Calculated properties

Within DFT (PBEsol), a nitrogen-on-oxygen substitution (N(O)) (site 1 of 3) in hedenbergite (CaFeSi2O6) (4.17% N) (remark: doubtful) is found to have a calculated largest gap near E_F of 0.628 eV.
Within GFN1-xTB (tight binding), ZrSi2N4 (#11) (remark: doubtful) is found to have a CBM effective mass of 5.20 m_0.